DFT results

When intermetallic TiHg in P4/mmm, No. 123 is calculated with r2SCAN, the degree of spin polarisation around EF is 22.03 % and the maximum site-projected spin moment is 1.011 Bohr magnetons. We ran r2SCAN on Rb2PdCuF6 (rubidium palladium copper fluoride) in Fm-3m, No. 225 (same cell size and shape as Rb2PdAgF6) and found that its degree of spin polarisation around EF is 99.99 % and its maximum site-projected spin moment is 1.348 Bohr magnetons. When Sc3CoIn2 in P4/mmm (+1.2% biaxial strain in the (110) plane) is calculated with BEEF-vdW (remark: doubtful), the degree of spin polarisation around EF is -6.22 %. We ran PBEsol on Co2Ge (cobalt germanide) in Fm-3m, No. 225 (remark: doubtful) and found that its degree of spin polarisation around EF is -25.39 % and its maximum site-projected spin moment is 0.248 Bohr magnetons. When Mo2InGaO6 (molybdenum indium gallium oxide) in Pm, No. 6 is calculated with rev-vdW-DF2+U (remark: doubtful), the degree of spin polarisation around EF is 84.27 %. We ran r2SCAN on FeAuBi3 in P21/m and found that its degree of spin polarisation around EF is -10.57 % and its maximum site-projected spin moment is 2.709 Bohr magnetons. When CuFeSb (copper iron antimonide) in P4/nmm, No. 129 is calculated with PBEsol, the degree of spin polarisation around EF is -13.59 %, the VRH shear modulus G is 50.16 GPa, the Young's modulus E in the Hill approximation is 131.6 GPa, the elastic constant C11 is 167.8 GPa, the elastic constant C12 is 100.7 GPa and the elastic constant C13 is 75.75 GPa. We ran PBEsol on LiNiO2 (lithium nickel oxide) in P21/c, No. 14 (remark: doubtful: two programs disagree under PBEsol) and found that its degree of spin polarisation around EF is 66.58 %. When FeNbF6 (iron niobium fluoride) in Fm-3m, No. 225 ((001) in-plane biaxial strain of -1%) is calculated with r2SCAN, the degree of spin polarisation around EF is -100 %. We ran LDA on CoIrNi2Cu8 in I4/mmm (remark: doubtful) and found that its degree of spin polarisation around EF is -20.94 %. When TiMo2CN2 in P3m1, No. 156 is calculated with r2SCAN, the degree of spin polarisation around EF is -52.36 % and the maximum site-projected spin moment is 0.276 Bohr magnetons. When intermetallic Sc4HfTiIn6 in I4/mmm, No. 139 ((001) in-plane biaxial strain of +0.75%) is calculated with r2SCAN, the degree of spin polarisation around EF is 18.13 % and the maximum site-projected spin moment is 0.942 Bohr magnetons. When intermetallic W2Co3Cu in R-3m, No. 166 is calculated with r2SCAN, the degree of spin polarisation around EF is -32.94 % and the maximum site-projected spin moment is 1.938 Bohr magnetons. Experimentally, unstrained LaFeO3 (Pnma) has an ordered moment of 4.6 μB (for Fe). We ran r2SCAN+rVV10 on rhombohedral LaFeO3 (-1% uniaxial strain parallel to [0001]) and found that its degree of spin polarisation around EF is -17.61 %, its maximum site-projected spin moment is 3.968 Bohr magnetons, its strain energy per atom is 1.043 meV per atom and its applied uniaxial stress (σ > 0 for tension) is -2.325 GPa. When intermetallic Mn2FeZn in F-43m, No. 216 is calculated with PBEsol, the degree of spin polarisation around EF is 39.16 %. We ran PBEsol on intermetallic DyCu4In in F-43m, No. 216 and found that its degree of spin polarisation around EF is -87.55 %.